Computed values

aqueous cleavage of the Si-Si bond of SiH2(OH)-SiH2CH3 (a cluster model of carbon-doped silicon) by HF, 3 further explicit waters, etchant at 1 mol/L, associative path
functional: r2SCAN-D4/SMD//B3LYP-D4
remark: this method missed its lab check
Gibbs energy of the reactant complex relative to the separated reactants (25 °C): 16.8 kJ/mol
Gibbs energy of the intermediate relative to the separated reactants (adduct, 25 °C): 55.4 kJ/mol
Gibbs energy of the second transition state relative to the separated reactants (Si-Si breaks and H transfer, 25 °C): 97.3 kJ/mol
Gibbs energy of the product complex relative to the separated reactants (25 °C): -97.0 kJ/mol

gaseous Mo(CO)(PF3)⁻, doublet, anion of: carbonyl(trifluorophosphine)molybdenum
functional: PBE0-D3(BJ)//ωB97X-D3(BJ)
electronic energy of the quartet relative to the doublet: 0.21 eV

dissociation of adsorbed CH₂NCH₂ into adsorbed CH₂N and CH₂ on the Si-terminated (112) surface of tetragonal WSi₂
functional: r2SCAN+rVV10//rev-vdW-DF2
remark: not checked against measurements; the surface itself rearranges
reaction energy (each species adsorbed separately): -0.12 eV

gaseous YI, name: yttrium monoiodide
functional: ωB97M-V//ωB97X-D3(BJ)
ground-state spin multiplicity: 1

copper (space group Fm3̄m), migration of the P interstitial, at the highest saddle for diffusion in three dimensions, P next to 6 Cu, host Cu displaced off the lattice sites
functional: DFT (r2SCAN)
remark: rough, from a coarse k-mesh
relaxation volume: 23.4 Å³

a-InGaZnO (In:Ga:Zn = 1:4:1), Ga atom (bonded to 4 O; 3.38 Å from the defect) at interstitial H (charge -1; as H on metal; nearest metals Ga at 1.6 Å, Zn at 2.5 Å, Ga at 2.7 Å, In at 2.9 Å and In at 3.3 Å)
functional: HSE06 on r2SCAN geometries
remark: such values missed their lab check; a learned potential made the glass; usually not the lowest form at this charge
quadrupole coupling C_Q of ⁷¹Ga: 21.0 MHz

perovskite-phase SrTiO₃, (001) film clamped to the lattice of SrNbO3, space group Ima2, pseudocubic axes a ≤ b, single domain at 0 K and fixed strain
functional: DFT (PBEsol)
remark: the same calculation in r2SCAN+rVV10 missed its lab check; the cell is polar, so this may be a frozen ferroelectric's response; omits the quantum motion that keeps real SrTiO3 non-polar
lowest principal static permittivity: 30.3
middle principal static permittivity: 63.2
highest principal static permittivity: 69.7

normal spinel magnesium aluminum oxide, In on the Al site
functional: hybrid DFT (HSE06)
remark: this charge state isn't settled
distance from the In atom to its nearest neighbour, O (charge 0): 2.10 Å
displacement of the In atom from the lattice site (charge 0): 0.00 Å
distance from the In atom to its nearest neighbour, O (charge -2): 2.30 Å
displacement of the In atom from the lattice site (charge -2): 0.38 Å